{"formula": "BiLa2Te", "sg": "Cmme, No. 67", "case": "+0.75% (001) biaxial strain", "xc": "r2SCAN", "density of states within about 0.4 eV of the Fermi level [states/eV per atom]": 0.528, "energy relative to the unstrained cell [meV/atom]": 1.247, "mean in-plane stress, positive in tension [GPa]": 0.730}